DFT results

crystal & functional & remark & activation energy for migration of the Cu interstitial or interstitialcy along [11-1] [eV] \\
\hline
Cu diffusion along the Σ3 (112)[1-10] symmetric tilt grain boundary in fcc Ir & DFT-PBEsol & the same calculation in r2SCAN missed its lab check; may depend on the cell's width & 2.62 \\